At the HSE06 on r2SCAN geometries level, an O atom (bonded to 1 Ga and 2 Zn; 3.01 Å from the defect) at interstitial H (charge -1; as a hydroxyl; nearest metals Zn at 2.5 Å, Ga at 2.7 Å, Ga at 2.8 Å, Zn at 2.8 Å and In at 2.9 Å) in amorphous InGaZnO<sub>4</sub> cooled from the melt at 3 K/ps (remark: such values missed their lab check; a learned potential made the glass; metals trap two of the electrons, and in HSE06 such forms are almost never as stable as charge +1) shows a C_Q (e²qQ/h) of ¹⁷O of 5.56 MHz.